First-principles data

Sb-doped MoTe2 (10^18.5 cm⁻³) grown at 650 °C with an anion share of 0 by r2SCAN (remark: an upper limit) -> base-10 logarithm of the compensating charge per cubic centimeter 12
Li-doped Cu2O (10^19 cm⁻³) grown at 1100 °C with an anion share of 0.4 by r2SCAN -> base-10 logarithm of the compensating charge per cubic centimeter 17.31